First-principles data

Compound  System  Theory  Remark  Energy as two hydroxyls less that as the whole molecule [eV]
one added water molecule (whole or as two hydroxyls) in amorphous Ga-Zn oxide (Ga:Zn = 5:1)  at a site beside a void where it rests at charge 0 as a whole molecule, with O bonded to Ga at 1.96 Å  HSE06 (relaxed in HSE06)  a learned potential made the glass; not checked against measurements, and a related check on crystals missed; one site in one model  0.16
one added water molecule (whole or as two hydroxyls) in amorphous In-Zn oxide (In:Zn = 1:3)  at a site beside a void where it rests at charge 0 as two hydroxyls, with O bonded to Zn at 2.00 Å, In at 2.14 Å, Zn at 2.15 Å, and O bonded to Zn at 1.94 Å, Zn at 2.02 Å, Zn at 2.10 Å  HSE  a learned potential made the glass; not checked against measurements, and a related check on crystals missed; one site in one model; includes a lasting rearrangement of the glass  -0.45